First-principles data

MnCaLi2Cl6 [R3, no. 146] / r2SCAN+U / formation energy: -2.1 eV/atom
RhMn3Nb2 [P63/mmc, no. 194] / r2SCAN / formation energy: -0.2 eV/atom
Co2Ta9Se6 [P-62m] / r2SCAN / formation energy: -0.6 eV/atom
KNa2CuH4 [I-4] / r2SCAN / formation energy: -0.2 eV/atom
Y2Pt3ZnGe4 [P-4m2] / r2SCAN / formation energy: -0.9 eV/atom
Ga4Co5Y2 [Fmmm, no. 69] / r2SCAN / formation energy: -0.3 eV/atom
Th2Li2As3O [P4/nmm, no. 129] / r2SCAN / formation energy: -1.8 eV/atom
WK2Br2Cl4 [I4/m, no. 87] / r2SCAN+U+rVV10 / formation energy: -1.5 eV/atom
CoBr2·6H2O [C2/m, no. 12] / r2SCAN+U+rVV10 / formation energy: -1.0 eV/atom [expt.: formation enthalpy -482.8 kcal/mol for CoBr2(H2O)6 (298 K)]
AgSrP [P-6m2, no. 187] / r2SCAN / formation energy: -0.8 eV/atom
NiZr6As2 [P-62m, no. 189] / r2SCAN / formation energy: -0.8 eV/atom
NpNa2Br6 [P42/mnm, no. 136] / r2SCAN+rVV10 / formation energy: -1.7 eV/atom
CsCmMo2O8 [Pccm] / r2SCAN / formation energy: -2.6 eV/atom